First-principles data

crystal, system, functional, remark, energy relative to the polar Pca21 film [meV per formula unit]
Ba-substituted m-phase Hf0.5Zr0.5O2 (P21/c) with a Ba cation fraction of 3.12% and a compensating O-vacancy fraction of 1.56%, "clamped to the polar phase's (001) plane at +1% biaxial strain, in its own lowest orientation, one quasi-random Zr16Hf15BaO63 cell", HSE06 on r2SCAN+rVV10 geometries, not checked against measurements, -42.4
monoclinic (P21/c) ZrO2 with uncompensated vacancies on 3.12% of the O sites, "clamped to the polar phase's (001) plane at -2% biaxial strain, in its own lowest orientation, Zr32O62 cell", r2SCAN, not checked against measurements, -35.6
tetragonal (P42/nmc) ZrO2, "clamped to the polar phase's (011) plane at +1% biaxial strain, in its own lowest orientation", PBEsol, the same calculation in r2SCAN+rVV10 missed its lab check, 39.4
charge-compensated La-doped tetragonal HfO2 (P42/nmc) with La on 6.25% of cation sites and vacancies on 1.56% of O sites, "clamped to the polar phase's (001) plane at -2% biaxial strain, in its own lowest orientation, one quasi-random Hf30La2O63 cell", r2SCAN, "the same calculation in r2SCAN+rVV10 missed its lab check; the tetragonal cell is distorted, and is tetragonal only on average", 32.0
"yttrium-doped HfO2 in the polar Pca2_1 phase, Y on 6.25% of cation sites with compensating V_O on 1.56% of O sites", "clamped to the polar phase's (111) plane at -3% biaxial strain, in its own lowest orientation, one quasi-random Hf30Y2O63 cell", r2SCAN, not checked against measurements, -3.5
tetragonal (P42/nmc) Hf0.5Zr0.5O2 with Gd on 12.5% of the cation sites and compensating vacancies on 3.12% of the O sites, "clamped to the polar phase's (001) plane at +2% biaxial strain, in its own lowest orientation, one quasi-random Hf14Zr14Gd4O62 cell", LDA, "the same calculation in r2SCAN+rVV10 missed its lab check; the tetragonal cell is distorted, and is tetragonal only on average", 3.8